Simulation summary

Formula  Space group  System  Theory  Result
carbon  Fd-3m  struck C lattice atom, single 61.6 eV recoil event, 4 C nearest neighbours, 184-atom supercell at 0 K, initial velocity ~3° from [110] and 37° from the vector to one of those neighbours, aimed to miss the C atom 2.5 Å ahead by 0.1 Å  r2SCAN molecular dynamics  kinetic energy of the struck atom (at 24.48 fs) 2.65 eV; kinetic energy of the struck atom (at 35.74 fs) 1.10 eV; kinetic energy of the struck atom (at 54.3 fs) 0.06 eV; kinetic energy of the struck atom (at 81.19 fs) 0.31 eV; kinetic energy of the struck atom (at 121.4 fs) 0.75 eV; kinetic energy of the struck atom (at 180.97 fs) 0.53 eV
trisilicon tetranitride  -  struck N lattice atom, β-Si<sub>3</sub>N<sub>4</sub> type, PKA site: off 3-fold axes, CN = 3 (Si), cell: 182 atoms, 0 K, recoil angle to [11-20] ≈ 3°, to a PKA→neighbor bond vector = 60°, impact parameter b = 1.4 Å for N at 2.5 Å along the recoil direction, E<sub>PKA</sub> = 24.8 eV, one trajectory  r2SCAN molecular dynamics  kinetic energy of the struck atom (at 2.43 fs) 22.48 eV; kinetic energy of the struck atom (at 3.66 fs) 20.57 eV; kinetic energy of the struck atom (at 5.58 fs) 17.92 eV; kinetic energy of the struck atom (at 7.63 fs) 15.51 eV; kinetic energy of the struck atom (at 11.4 fs) 10.55 eV; kinetic energy of the struck atom (at 17.85 fs) 7.72 eV